Simulation summary

Experiment gives ZnS (cubic, F-43m) an electron affinity of 3.9 eV (298 K). When the (001) surface of ZnS [P42/mnm] (7.6 Å film) is calculated with DFT-PBE, the CBM depth below vacuum is 3.53 eV.

We ran optB86b-vdW on Zr(Hf)× in rhombohedral ordered Hf₀.₅Zr₀.₅C [R3̄m] (28-atom cell, from the pure elements) (remark: doubtful: it includes the strain energy of another functional's geometry) and found that its formation enthalpy is 0.16 eV.

We ran r²SCAN+rVV10 on rhombohedral ReSTe [R3m] and found that its formation energy per atom is -0.08 eV atom⁻¹.

When the trigonal InAl₂P₂As(112̄0) surface [P3m1] (8.0 Å film) is calculated with DFT (r2SCAN), the theoretical lowest direct band-gap energy E_dir is 1.832 eV.

When the trigonal TiMoC(112̄0) surface [P3m1] (7.5 Å film) is calculated with DFT-PBE, the theoretical band gap is 0.00 eV.

We ran DFT-PBE on the hexagonal ordered Si₀.₅Ge₀.₅(101̄0) surface [P6₃mc] (10.2 Å film, hydrogen-capped) and found that its valence band maximum below the vacuum level is 4.38 eV.

When a sheet of CoNiBr4 [P2/m] (2 layers) is calculated with RPBE, the valence band maximum below the vacuum level is 5.77 eV.

When monoclinic YScTa₂O₈ [P2] is calculated with DFT-PBE (remark: doubtful: it includes the strain energy of another functional's geometry), the formation energy referenced to the P2/c phases of YTaO₄ and ScTaO₄ is 22.36 meV/atom.